| Compound | Symmetry | Functional | Magnitude of ms(Fe) with SOC [μ_B] | Magnitude of ms(Ni) with SOC [μ_B] |
|---|---|---|---|---|
| orthorhombic Fe₂IrNi | Pmmm | r2SCAN | 3.19 | 0.86 |